When WMoPt4 (P4/mmm) is calculated with SCAN+rVV10, the computed band gap is 0.00 eV. We ran DFT (r2SCAN) on the (100) surface plane of Ag-Zn-In compound Ag₄ZnIn₂ (C2/m) (17.4 Å film) and found that its density of states N(E) averaged over approximately E_F ± 0.2 eV is 0.305 states/eV per atom.